First-principles data

* titanium disilicide (TiSi2) (space group No. 70), vacancy-mediated bismuth diffusion, on the Si sublattice, in a pair with one Si vacancy, cell setting with a < b < c: DFT (r2SCAN) (remark: not checked against measurements) vacancy–solute binding energy, positive for attraction 0.77 eV
* hydroxylated monoclinic HfO2(001) surface (7.6 bridging OH/nm²), surface Hf atom (bonded to 6 O, and to Cl of the adsorbate; 1.1 Å below the adsorbate-free surface's top heavy atom; one of 2 alike) beside intact adsorbed HfCl4, areal coverage of 0.95 per square nanometer: r2SCAN+rVV10 (remark: partly dissociated, with a bond stretched by over 18%) d_min(Hf–O) 1.95 Å, longest Hf–O bond length 2.30 Å, hafnium–chlorine bond distance to the adsorbate 2.66 Å
* reaction MoH2(NH3)Cp2* → MoH(NH3)Cp2* + H* on Mo/N-terminated β-Mo2N(001): RPBE//rev-vdW-DF2 (remark: this method puts whole depositions too far uphill; an adsorbate's ring lies on the surface, and has nearly left its metal) reaction energy E_rxn, non-interacting separate adsorbates 0.10 eV
* zinc-blende silicon carbide, yttrium-on-silicon substitution (Y_Si), charge state +1, 2 unpaired electrons, free-carrier scattering neglected, defect concentration 1 × 10²⁰ cm⁻³: PBEsol (partly with r2SCAN force constants) + T-matrix and Boltzmann transport (remark: the same calculation in r2SCAN missed its lab check on dopants that give free carriers; the defect's scattering is probably a little low; leaves out scattering by the defect's spin or reorientation; may not be converged in the phonon mesh; from a small supercell, whose images affect the defect strongly) phonon heat conductivity at a temperature of 200 K 192 W/m·K, phonon heat conductivity at a temperature of 400 K 130 W/m·K, phonon heat conductivity at a temperature of 600 K 98.2 W/m·K